1. rhombohedral MnCo4Al5 (space group R-3m, no. 166): r2SCAN ΔEf -0.45 eV atom⁻¹
2. tetragonal CsHf10Te4 (space group P4/mmm, no. 123): r²SCAN+rVV10 ΔEf -0.53 eV atom⁻¹